r2SCAN meta-GGA gives HgTi(AsO4)2 (C2/m) a modulus of elasticity in shear of 34 GPa and a modulus of elasticity of 82 GPa.
r2SCAN+rVV10 gives Ba3Bi2NbO9 (C2/m) a modulus of elasticity in shear of 39 GPa and a modulus of elasticity of 106 GPa.
r2SCAN+U predicts that BiMg2FeO6 (R3) has a modulus of elasticity in shear of 85 GPa and a modulus of elasticity of 217 GPa.
r2SCAN meta-GGA gives AgHg2BS4 (Pmn21) a modulus of elasticity in shear of 22 GPa and a modulus of elasticity of 58 GPa.
r2SCAN meta-GGA predicts that ScZr4Te8 (R-3m) has a modulus of elasticity in shear of 29 GPa and a modulus of elasticity of 72 GPa.
r2SCAN meta-GGA gives cesium hydrosulfide (I4/m) a modulus of elasticity in shear of 10 GPa and a modulus of elasticity of 24 GPa.
r2SCAN+U gives manganese orthotellurate (R-3) a modulus of elasticity in shear of 51 GPa and a modulus of elasticity of 136 GPa.
r2SCAN meta-GGA gives BaIn2Ge2 (P-3m1) a modulus of elasticity in shear of 27 GPa and a modulus of elasticity of 69 GPa.
r2SCAN meta-GGA predicts that TaNb2B2 (P4/mbm) has a modulus of elasticity in shear of 186 GPa and a modulus of elasticity of 450 GPa.
r2SCAN meta-GGA predicts that PtGaSn (F-43m) has a modulus of elasticity in shear of 28 GPa and a modulus of elasticity of 78 GPa.
r2SCAN meta-GGA predicts that Ca2Pb3O8 (C2/m) has a modulus of elasticity in shear of 38 GPa and a modulus of elasticity of 101 GPa.
r2SCAN meta-GGA gives Ba3Lu2O6 (I4/mmm) a modulus of elasticity in shear of 43 GPa.
r2SCAN+rVV10 predicts that Y4Ga4O11 (P1) has a modulus of elasticity in shear of 76 GPa and a modulus of elasticity of 193 GPa.
r2SCAN meta-GGA predicts that Sc5Se5S (C2/m) has a modulus of elasticity in shear of 50 GPa and a modulus of elasticity of 123 GPa.
r2SCAN+rVV10 gives CsIn5S8 (C2/m) a modulus of elasticity in shear of 17 GPa and a modulus of elasticity of 45 GPa.
r2SCAN meta-GGA gives AgBTe2 (I-42d) a modulus of elasticity in shear of 23 GPa and a modulus of elasticity of 62 GPa.